Within DFT-PBE, Pt5Co4Pd [P4/m] is found to have a density of states within about 0.2 eV of the Fermi level of 1.397 states/eV per atom, a spin polarisation near the Fermi level of -59.99 % and a largest spin moment on one atom of 1.920 μB. Within DFT-r2SCAN, intermetallic YHg [Pm$\bar{3}$m, no. 221] (-2% biaxial strain in the (001) plane) (remark: without LO-TO splitting) is found to have a highest zone-center phonon of 104 cm⁻¹.